DFT results

DFT-HSE06 gives the (010) surface of AuSbSnTe3 (space group P2_1/m) (thickness t = 6.4 Å) an electron affinity of 4.13 eV.
DFT-r2SCAN gives an ultrathin sheet of ordered ZrS1.5Se0.5 (space group Pmn2_1) (1-layer-thick film) an electron affinity of 5.26 eV.
rSCAN gives the (100) surface of GaAl4N5 (space group I-4) (10.4 Å film) an electron affinity of 4.93 eV.
HISS gives the (110) surface of Lu2O7Zr2 (space group C2/m) (thickness t = 5.4 Å) an electron affinity of 2.57 eV.
HSE12 predicts that an ultrathin sheet of PtSSe (space group C2/m) (4 monolayers) has an electron affinity of 4.51 eV.
sX-LDA gives the (010) surface of ordered Rb0.5Na2.5As (space group Immm) (thickness t = 8.9 Å) an electron affinity of 2.47 eV.
HISS predicts that the (0001) surface of MgNiO3 (space group R-3) (thickness t = 18.0 Å) (remark: doubtful: the cell may not be fully relaxed) has an electron affinity of 5.96 eV.
HSE12 gives an ultrathin sheet of Ge2I6Sr (space group C2/m) (1-layer-thick film) an electron affinity of 3.44 eV.
HSE12 predicts that the (010) surface of AsBa2GaSn (space group P2_1/m) (thickness t = 4.6 Å) has an electron affinity of 2.16 eV.
DFT-HSE06 predicts that the (100) surface of Hg3STe2 (space group Cmc21) (20.0 Å film) has an electron affinity of 4.67 eV.
r2SCAN+rVV10 predicts that the (11-20) surface of Na4AgI5 (space group R-3m) (8.9 Å film) has an electron affinity of 2.36 eV.
TASK gives a sheet of FeWO4Cl (space group P4/nmm) (1 layer) (remark: not the ground state) an electron affinity of 6.18 eV.
DFT (LDA) predicts that the (010) surface of ordered Mg0.25Cd0.75Te (space group Cm) (thickness t = 11.5 Å) has an electron affinity of 3.89 eV.
DFT-HSE06 predicts that the (010) surface of F4LiMn (space group P2_1/c) (thickness t = 7.0 Å) has an electron affinity of 5.04 eV.
DFT-HSE06 gives the (11-20) surface of Ga2PSb (space group P3m1) (6.1 Å film) an electron affinity of 4.29 eV.
AM05 gives the (100) surface of In4GaAs2Sb3 (space group I-4m2) (8.9 Å film) an electron affinity of 3.86 eV.